Simulation summary

[a mean-field microkinetic model on optB88-vdW//rev-vdW-DF2 (worse than guessing on published processes)] thermal ALD of Rh on Rh(211) from Rh(EtCp)(cod), then CH3OH, doses: 10 Pa for 2 s then 100 Pa for 10 s, with 5 s purges, cod: 1,5-cyclooctadiene (remark: this model missed its lab check; every site acts as a step edge in the model; the precursor already loosens a ligand as it lands; the model has no sink for the precursor's carbon, so any that stays limits growth; no growth of Rh, with solid C favoured; that may be false, as this functional puts deposition too far uphill): net Rh atom uptake per ALD cycle at 100 °C = 0.00 atoms/nm², net Rh atom uptake per ALD cycle at 200 °C = 0.00 atoms/nm², net Rh atom uptake per ALD cycle at 300 °C = 0.00 atoms/nm², net Rh atom uptake per ALD cycle at 400 °C = 0.00 atoms/nm²